Computed values

- hexagonal TaS2(0001)/rhombohedral CdCl2(0001) stack: r²SCAN+rVV10 (remark: this method failed a lab check: work of separation) work of separation per unit area 0.217 J m⁻²
- Fm-3m Ir(111) on P42/mnm MgSb2O6(101): r²SCAN+rVV10 (remark: this method failed a lab check: work of separation) work of separation per unit area 1.20 J m⁻²
- cubic AlAs(110)/hexagonal InN(11-20) stack: r²SCAN+rVV10 work of separation per unit area 1.49 J m⁻², shortest nearest-neighbor distance across the interface 1.85 Å, interfacial dipole shift 0.617 eV
- Hf(0001) on HfO2(−111) (baddeleyite structure): r²SCAN+rVV10 (remark: this method failed a lab check: a work of adhesion's change between two substrates) interface separation energy 2.38 J m⁻², work of adhesion (lesser of the work of separation and twice the metal surface energy) 2.38 J m⁻², angle of contact 84.3 deg
- hexagonal TaS2(0001)/orthorhombic Y3Ge5(001) stack: r²SCAN+rVV10 work of separation per unit area 0.847 J m⁻², shortest nearest-neighbor distance across the interface 2.31 Å, contact potential difference Φ(TaS2) − Φ(Y3Ge5) 1.75 eV
- Pnma LaGaO3(100) on Pnma LaRhO3(001), fit 3: r²SCAN+rVV10 work of separation per unit area 3.23 J m⁻², shortest nearest-neighbor distance across the interface 2.00 Å, interfacial dipole shift 0.134 eV
- trigonal MgI2(0001)/trigonal CaZn2P2(0001) stack: r²SCAN+rVV10 work of separation per unit area 0.316 J m⁻², shortest nearest-neighbor distance across the interface 3.17 Å, interfacial dipole shift -0.946 eV
- MAX-phase Ti2AlN(0001)/tetragonal AuI(001) stack: r²SCAN+rVV10 (remark: this method failed a lab check: work of separation) work of separation per unit area 0.248 J m⁻²
- Fm-3m LiBr(100) on Cc Cu2GeSe3(010), fit 2: r²SCAN+rVV10 work of separation per unit area 0.283 J m⁻², shortest nearest-neighbor distance across the interface 2.61 Å, interfacial dipole shift -0.627 eV
- cubic Xe(111)/trigonal SrMg2As2(0001) stack, fit 3: r²SCAN+rVV10 work of separation per unit area 0.150 J m⁻², shortest nearest-neighbor distance across the interface 3.50 Å, interfacial dipole shift -0.376 eV
- fcc Au(111)/cubic BaF2(111) stack: r²SCAN+rVV10 (remark: this method failed a lab check: work of separation) work of separation per unit area 0.452 J m⁻²
- Pnma SrCO3(001) on F-43m CdTe(110): r²SCAN+rVV10 work of separation per unit area 0.186 J m⁻², shortest nearest-neighbor distance across the interface 2.27 Å, interfacial dipole shift -0.948 eV
- cubic GaP(110)/orthorhombic AlGaN2(100) [wurtzite (11-20)] stack, fit 2: r²SCAN+rVV10 work of separation per unit area 1.48 J m⁻², shortest nearest-neighbor distance across the interface 1.99 Å, interfacial dipole shift 0.628 eV
- orthorhombic Zr3AlN(001)/SiC(110) [F-43m] stack: r²SCAN+rVV10 (remark: this method failed a lab check: work of separation) work of separation per unit area 3.38 J m⁻²
- trigonal MgCl2(0001)/orthorhombic Y3TaO7(110) stack: r²SCAN+rVV10 work of separation per unit area 0.536 J m⁻², shortest nearest-neighbor distance across the interface 1.93 Å, interfacial dipole shift 0.531 eV
- fcc Co(111)/rhombohedral InF3(0001) stack: r²SCAN+rVV10 (remark: this method failed a lab check: work of separation) work of separation per unit area 0.861 J m⁻²